compound & symmetry & case & method & remark & result \\
\hline
MoNiCu$_2$ & P4mm, tetragonal & - & MS-B86bl & - & average band velocity magnitude at E$_F$ 3.752 10⁵ m/s \\
CuRh$_2$Pt & I4/mmm, tetragonal & - & r²SCAN & - & average band velocity magnitude at E$_F$ 2.851 10⁵ m/s; polarization-averaged intraband plasma energy 4.593 eV; ħω_p,ab 5.168 eV; intraband plasma energy for polarisation parallel to the c axis 3.145 eV; direction-averaged resistivity scaling figure of merit (ρ$_{0λ}$) 9.802 10⁻¹⁶ Ω m²; bulk resistivity × MFP, basal plane 8.239 10⁻¹⁶ Ω m² \\
Mn2FeGa & F-43m & - & r²SCAN & - & average band velocity magnitude at E$_F$ 2.327 10⁵ m/s; largest atomic spin magnetic moment 3.318 μB \\
L10 NiFe & - & -1.5% uniaxial strain along [100] & r²SCAN & doubtful & average band velocity magnitude at E$_F$ 5.029 10⁵ m/s \\
L21 CeAu2In & - & - & LDA & - & average band velocity magnitude at E$_F$ 2.201 10⁵ m/s; near-E$_F$ spin polarization 33.05 %; largest atomic spin magnetic moment 0.277 μB \\
LiCu$_3$ & Pm-3m, cubic & - & r²SCAN & doubtful & average band velocity magnitude at E$_F$ 7.787 10⁵ m/s \\
MgScSi$_2$ & P4/mmm, tetragonal & on the lattice of MgScGe2 & MS-B86bl & doubtful & average band velocity magnitude at E$_F$ 6.439 10⁵ m/s \\
ZrGa$_2$ & P6/mmm, hexagonal & - & LDA & doubtful & average band velocity magnitude at E$_F$ 4.800 10⁵ m/s \\
LaZrPd2 & P4/mmm & - & r2SCAN+SOC & doubtful & average band velocity magnitude at E$_F$ 3.890 10⁵ m/s \\
Pt$_3$Au & Cmmm, orthorhombic & - & optB88-vdW & doubtful & average band velocity magnitude at E$_F$ 3.551 10⁵ m/s \\
ZnSbAs$_2$ & Cm, monoclinic & - & PBEsol+SOC & doubtful & average band velocity magnitude at E$_F$ 7.375 10⁵ m/s \\
Ba$_2$SrNa & F-43m, cubic & - & PBEsol & doubtful & average band velocity magnitude at E$_F$ 2.479 10⁵ m/s \\
Ag$_2$AuIn & R3m, rhombohedral & on the lattice of Ag2ZnIn & PBEsol & doubtful & average band velocity magnitude at E$_F$ 10.34 10⁵ m/s \\
Ti$_2$ZrC & C2/m, monoclinic & - & PBEsol & doubtful & average band velocity magnitude at E$_F$ 2.373 10⁵ m/s \\
PtAg$_3$ & Pm-3m, cubic & at 4 GPa & vdW-DF2 & - & average band velocity magnitude at E$_F$ 8.953 10⁵ m/s \\
AuCu$_2$Ag & Pmmm, orthorhombic & - & r2SCAN+rVV10 & - & average band velocity magnitude at E$_F$ 10.88 10⁵ m/s \\